DFT results

Task: estimate the r2SCAN ΔSCF on r2SCAN+rVV10 geometries result for a surface Si atom (bonded to 4 Ni, and to C of the adsorbate; 0.2 Å above the adsorbate-free surface's top heavy atom) beside reacted CF2 (split into CF (on Ni and Si) and F (on Si)) on bare NiSi(010), in the setting Pnma, whose b is the shortest axis (coverage 0.89 per nm²) (remark: its lab check passed, but had no case like this; the thin slab distorts; the surface is metastable, as it has a lower form; other products may be lower).
Answer: binding energy E_b of the silicon 2p3/2 level with respect to the Fermi energy after calibration to one experimental line 99.12 eV, silicon 2p3/2 core-electron binding energy shift (ΔCEBE) from the same level in the substrate -0.45 eV, initial-state part of BE(Si 2p3/2) − BE(substrate Si 2p3/2) -0.42 eV and Si 2p3/2 final-state shift vs. the substrate line -0.03 eV

Q: What does optB88-vdW//r2SCAN+rVV10 give for the reaction O-H* + Hf(OtBu)4 → O-Hf(OtBu)3* + tBuOH (Hf(OtBu)4 = tetrakis(tert-butoxo)hafnium) at a full inhibitor layer of butylphosphonic acid (bound by BuPO3H2 + OH* → PC4H10O3* + H2O; 3.3 per nm²), less one molecule per cell, on amorphous HfO2 with 6.7×10¹⁴ OH/cm² (1.19 nm² periodic slab model) (remark: not checked against measurements; a surface atom is drawn up, over an unknown barrier; one patch of a glass that a learned potential made)?
A: The reaction energy from the separated reactants to the adsorbed products is -1.22 eV.

Q: What does r2SCAN+rVV10//rev-vdW-DF2 give for the reaction MoO2(acac)2(g) + CH3CH2OH(g) → Mo(s) + 5 CH2CHOH(g) + 2 CO(g) (acac: acetylacetonate) (remark: this method missed its lab check, putting depositions too far uphill)?
A: The reaction energy from total electronic energies is 8.91 eV, the reaction free energy at 200 °C with each gas at 1 bar is 4.61 eV, the reaction free energy at 300 °C with each gas at 1 bar is 3.79 eV and the reaction free energy at 400 °C with each gas at 1 bar is 2.98 eV.

Q: What does DFT-r2SCAN give for an O vacancy with added N near the interface of amorphous SiO2 on amorphous InGaZnO4 (model 2) (3.2 Å into the amorphous InGaZnO4 from interface 1) (remark: one site in one model; a metastable level in HSE06; the same calculation in HSE06 missed its lab check)?
A: The trap energy E_T − E_V for the +1/0 transition, with respect to the a-InGaZnO4 valence band is 0.42 eV and the trap energy E_T − E_V for the 0/-1 transition, with respect to the a-InGaZnO4 valence band is 0.26 eV.

Task: estimate the (RPA+rSE)@PBEsol//r2SCAN+rVV10 result for the reaction HCl(g) → HCl(surface, split or whole) on amorphous SiO2 with OH (rearranged, 4.1 HCl adsorbed per nm²) (in-plane supercell area: 1.45 nm2) (remark: not checked against measurements; a rebuilt layer, which a real surface needn't reach; one patch of a glass that a learned potential made).
Answer: mean reaction energy between zero coverage and this coverage -0.39 eV

Q: What does r2SCAN+rVV10 give for the reaction H2S → SH* + H* (dissociative adsorption) on unfunctionalized a-InGaZnO4 (computational cell spanning 1.16 nm^2) (remark: one patch of a glass that a learned potential made; charges from the smooth valence density)?
A: The total Bader charge of the atoms that came from the gas (with the products adsorbed) is 0.22 e.

Q: What does DFT-r2SCAN give for an O atom (bonded to 2 In and 2 Zn; 2.94 Å from the defect) at interstitial H (charge -1; as a hydroxyl; nearest metals Zn at 2.4 Å, Zn at 2.4 Å, Zn at 2.5 Å, In at 2.7 Å and In at 3.0 Å) in amorphous indium zinc oxide with an atomic In:Zn ratio of 1:1 (remark: such values missed their lab check; a learned potential made the glass; it may ionize in a larger cell; metals trap two of the electrons, and in HSE06 such forms are almost never as stable as charge +1)?
A: The ¹⁷O quadrupole coupling C_Q (eQV_zz/h) is 3.52 MHz and the EFG asymmetry parameter η is 0.19.

Q: What does DFT-r2SCAN give for an N dangling bond (backed by three Ga) near the interface of Si3N4 on the polar faces of GaN (0.9 Å into the GaN from interface 2, the N face, (000-1), of GaN against Si3N4, total charge 0, reaction: N• + H2 → N-H + H) (remark: one path at one site in one model; the released atom ends up bonded, not free; the start is hardly a minimum; not checked against measurements)?
A: The E_TS − E_IS is 0.01 eV and the energy difference between final and initial states, E_f − E_i is -1.07 eV.

Q: What does r2SCAN+rVV10 give for the reaction RuCp2 → C10H9Ru* + H* (by C-H scission; RuCp2 = bis(cyclopentadienyl)ruthenium) at a full inhibitor layer of bis(dimethylamino)dimethylsilane (bound by SiMe2(NMe2)2 → SiC6H17N2* + ½ H2; 1.9 per nm²), less one molecule per cell, on clean (0001) surface of ruthenium (1.57 nm² periodic slab model) (remark: not checked against measurements; the top may be a constrained point on the way into the layer)?
A: The apparent activation energy relative to the separated reactants is -0.65 eV and the ΔE_TS, inhibited minus uninhibited surface, each at its best site is 1.42 eV.

Task: estimate the DFT-PBEsol result for a 2-atom Pt cluster on a free monolayer of MoS2, with one top S in 16 missing (unreacted with the surface) (remark: the same calculation in r2SCAN+rVV10 missed its lab check; only one of the forms has an atom in the vacancy; a much lower form may have been missed; the flat form isn't level).
Answer: energy of the heaped or upright form less the flat-lying form 3.28 eV

Q: What does PBEsol (partly with r2SCAN force constants) + T-matrix and Boltzmann transport give for a substitutional gallium impurity at the aluminum site in B3 aluminum arsenide (neutral charge state, defect density 1×10²⁰ cm⁻³) (remark: the same calculation in r2SCAN missed its lab check)?
A: The lattice thermal conductivity κ_L at 300 K in the mass-only approximation for defect scattering is 51.3 W/(m K) and the κ_lat at 300 K with the defect modeled as a pure force-constant perturbation is 69.3 W/(m K).

Task: estimate the HSE06+D3(BJ)//r2SCAN+rVV10 result for a 2-atom Cu nanocluster on the clean (10-10) face of wurtzite-type ZnO (most stable structure located, not reacted with the substrate) (remark: the same calculation in r2SCAN+rVV10 missed its lab check).
Answer: island binding energy per atom with respect to well-separated adatoms (> 0 if bound) 0.58 eV, binding energy of one atom to the rest of the adsorbed cluster, relative to an isolated adatom (positive if bound) 1.17 eV and per-atom atomization energy of the supported cluster, to free atoms and the bare surface 2.25 eV